DFT results

| Crystal | Symmetry | Case | Theory | Remark | Result |
|---|---|---|---|---|---|
| rutile magnesium fluoride | P4_2/mnm | H_{F} defect, chemical potentials referenced to the elemental phases | DFT-HSE06 | not checked against measurements | formation energy for EF in the middle of the band gap 5.29 eV; most stable charge state with the Fermi level at midgap 0.00 e; formation energy E_f of the defect with charge +2 for a Fermi level at the top of the valence band -3.03 eV; formation energy E_f of the defect with charge 0 for a Fermi level at the top of the valence band 5.29 eV |
| β-Si3N4(0001) with 6.0 NH2 and 6.0 NH per nm² | - | Cl atom (bonded to Si; Cl-Si 2.28 Å; one of 2 alike) of intact adsorbed Si2Cl6, coverage 0.67 per nm² | r2SCAN+rVV10 | - | Δz above the uppermost heavy atom of the adsorbate-free surface 1.7 angstrom |
| free-standing HfO2 slab (parent phase: polar orthorhombic Pca21, orientation: (011), cation layers: 8) | - | polar c axis, OH⁻ groups added to the positive face and H⁺ ions to the negative face, 1 of each per 37 Å² surface cell | r2SCAN+rVV10 | not checked against measurements; rough, as the bare film leaves this phase | reaction energy relative to the bare film per pair of charges added to the surfaces, with uptake of H2O (negative if favorable) -1.496 eV |
| process CF3OCF3(g) + e⁻ → CF3OCF2(g) + F⁺(g) + 2e⁻ | - | parent molecule: bis(trifluoromethyl) ether | ωB97M-V//ωB97X-D3(BJ) | - | thermochemical threshold Eth(0 K) 22.87 eV |
| amorphous indium-gallium oxide (1:1 In:Ga) | - | O atom (neighbours Ga at 1.81 Å (which has 4 O), Ga at 1.83 Å (4 O), In at 2.19 Å (6 O); 1.63 Å from the defect) at an O vacancy (charge +2; the missing O was bonded to 1 In and 3 Ga; nearest metals In at 2.0 Å, Ga at 2.3 Å, Ga at 2.5 Å, Ga at 2.6 Å and Ga at 2.9 Å), broadening width 1 eV, energies corrected to reproduce the experimental peak in ZnO | r2SCAN with half a core hole | such values missed their lab check; a learned potential made the glass | onset energy of the oxygen K-edge NEXAFS spectrum at the 0.25 Mb level 532.18 eV; center of gravity of the O K-edge absorption from 528 to 548 eV 539.51 eV; O K-edge XAS peak position (1st of 6 peaks) 534.1 eV; energy of the 2nd of 6 maxima in the oxygen K-edge X-ray absorption spectrum 536.9 eV; energy of the 3rd of 6 peaks in the O K-edge XAS spectrum 541.2 eV; E_peak (O K-edge XAS, peak 4 of 6) 543.7 eV |
| e + MoCl2Br3 → Br + MoCl2Br2+ + 2e (dissociative ionization, gas phase) | - | - | r2SCAN-D4//ωB97X-D3(BJ) | not checked against measurements | thermochemical threshold Eth(0 K) 9.84 eV |
| elementary step CHNH2* → NH2* + CH* on CoSi2(110) with mixed Co/Si termination | - | - | RPBE//rev-vdW-DF2 | - | barrier height from the adsorbed reactant to the transition state 1.24 eV |
| rhombohedral indium gallium zinc oxide | R3m | H_{i} defect, ordered cell, defect charge +1, defect density 1e20 cm⁻³, scattering by free carriers not included | PBEsol (partly with r2SCAN force constants) + T-matrix and Boltzmann transport | the same calculation in r2SCAN missed its lab check on dopants that give free carriers; the defect's scattering is probably a little low; the real, disordered material conducts heat much less well; rough, as an atom is too loosely held to be harmonic | mean defect-induced phonon scattering rate at 0.5 THz 0.13 ns⁻¹; mean defect-induced phonon scattering rate at 1 THz 2.2 ns⁻¹; mean defect-induced phonon scattering rate at 1.5 THz 24 ns⁻¹; mean defect-induced phonon scattering rate at 2 THz 120 ns⁻¹; mean defect-induced phonon scattering rate at 3 THz 71 ns⁻¹; mean defect-induced phonon scattering rate at 4 THz 58 ns⁻¹ |
| monoclinic tantalum tetrachloride | C2/m | - | r2SCAN+rVV10//rev-vdW-DF2 | not checked against measurements | ΔGf(200 °C) from Ta(s) and Cl2(g, 1 bar), harmonic approximation -1.295 eV atom⁻¹; ΔGf(300 °C) from Ta(s) and Cl2(g, 1 bar), harmonic approximation -1.231 eV atom⁻¹; ΔGf(400 °C) from Ta(s) and Cl2(g, 1 bar), harmonic approximation -1.168 eV atom⁻¹ |
| Y-doped layered hexagonal AlN (16.7% of cation sites, layers held flat) | - | εxx = εyy = -2% referred to the wurtzite phase's (0001) plane, one SQS realization, Al40Y8N48 | HSE06 on r2SCAN+rVV10 geometries | not checked against measurements | ΔE relative to the wurtzite film 524.5 meV per formula unit |
| amorphous mixed oxide of indium, gallium and zinc in the atomic proportions 1:1:4 | - | Zn atom (bonded to 5 O; 2.48 Å from the defect) at interstitial H (charge +1; as a hydroxyl; nearest metals Zn at 2.5 Å, Zn at 2.5 Å, In at 2.6 Å, Zn at 2.7 Å and In at 2.7 Å) | HSE06 on r2SCAN geometries | such values missed their lab check; a learned potential made the glass; includes a lasting rearrangement of the glass | ⁶⁷Zn NQCC (C_Q) -6.9 MHz |
| Si at the Σ9 (114)[1-10] symmetric tilt grain boundary in fcc Ir | - | substituting on the most compressed Ir site, one solute atom per 1.25 nm² | DFT-r2SCAN | this method missed its lab check | energy of the segregated solute minus that of the solute on a substitutional site in bulk Ir 0.00 eV |